{"compound": "LiNbO3-type LiTaO3", "system": "initial structure: R3c", "method": "r²SCAN", "remark": "doubtful: it includes the strain energy of another functional's geometry", "formation energy per atom [eV/atom]": -2.93, "experiment": "formation enthalpy -1419.2 kJ/mol (hexagonal, 298 K)"}
{"compound": "IrCoAl2", "space_group": "P4/mmm", "method": "rSCAN", "net magnetic moment μ [μB per atom]": 0.08}